Computed values

W3Cr [Fm-3m] by DFT-PBEsol -> formation energy 0.1 eV/atom
MgI2 (magnesium diiodide) [R-3m] by optPBE-vdW -> formation energy -1.4 eV/atom; vs expt.: MgI2 (P-3m1): formation enthalpy = -86 kcal/mol, or -1.24 eV/atom (298 K)
CsK2Tl2H5 [C2/m] by SevenNet-l3i5 (machine-learned potential) (remark: doubtful: it relaxed to a cell whose proportions differ from the given one's by over 8%) -> formation energy 0.1 eV/atom
GaAsSiSe [P3m1] by rev-vdW-DF2 -> formation energy -0.3 eV/atom
LaC8 [P6/mmm] by MACE-MPA-0 (machine-learned potential) -> formation energy -0.2 eV/atom
Cr6PdPtN2 [Fm-3m] by DFT-HSE06 -> formation energy 0.4 eV/atom
Sr2AuAs [R-3m] by DFT-PBEsol -> formation energy -0.8 eV/atom
Re3S5Se [P3m1] by r2SCAN+D3(BJ) -> formation energy -0.4 eV/atom
NbS2H [R3m] by r2SCAN+D3(BJ) -> formation energy -1.0 eV/atom
K2Na2Cu4Te3Se [Cm] by DFT-r2SCAN -> formation energy -0.7 eV/atom
Al5N3As2 [R3m] by DFT-r2SCAN (remark: doubtful: this method may have relaxed the cell to another structure than the given one) -> formation energy -0.8 eV/atom
Na6In2As3P [Cm] by DFT (LDA) -> formation energy -0.4 eV/atom
Nb4ZnGaC2 [P-6m2] by DFT-r2SCAN -> formation energy -0.5 eV/atom
Ti5Cr [P4/mmm] by r2SCAN+rVV10 -> formation energy 0.1 eV/atom
Ca4AsSeSCl [I-4m2] by WC -> formation energy -1.9 eV/atom
BaScSiF [P4/nmm] by DFT-HSE06 -> formation energy -1.9 eV/atom
Li2CdSnTe4 [I-42m] by DFT-PBEsol -> formation energy -0.5 eV/atom
Sr2IrH5 [I4mm] by mBEEF -> formation energy -0.6 eV/atom
TiSn3C4 [P3m1] by TM -> formation energy 0.5 eV/atom
BaLa2S4 [Fd-3m] by MACE-MPA-0+D3(BJ) (machine-learned potential) -> formation energy -2.2 eV/atom
HfZrTi2P2 [I4mm] by DFT-PBEsol -> formation energy -1.2 eV/atom
Al2SSe2 [C2/m] by DFT (LDA) (remark: doubtful: it includes the strain energy of another functional's geometry) -> formation energy -0.9 eV/atom
Ti2GaN [R-3m] by DFT (LDA) -> formation energy -1.5 eV/atom
YScSn [P4/nmm] by DFT (LDA) -> formation energy -0.7 eV/atom
In3AlP3As [R3m] by DFT (LDA) -> formation energy -0.3 eV/atom
CsNO2 (caesium nitrite) [Imm2] by DFT-r2SCAN -> formation energy -1.0 eV/atom; vs expt.: CsNO2 (Pm-3m): formation enthalpy = -85 kcal/mol (298 K)
NaZr2BiTe2 [R-3m] by BLYP (remark: doubtful: it includes the strain energy of another functional's geometry) -> formation energy -0.7 eV/atom
NaLaBi2O6 [R3] by DFT-HSE06 -> formation energy -1.7 eV/atom
HfCuSn [P-6m2] by DFT-PBEsol -> formation energy -0.3 eV/atom
Sr3BAsO3 [P63/mmc] by DFT-PBEsol -> formation energy -2.4 eV/atom
Ca2SrCl6 [P-62m] by DFT-PBEsol -> formation energy -2.5 eV/atom
MgAl2Se4 [P-42m] by r2SCAN-L -> formation energy -1.1 eV/atom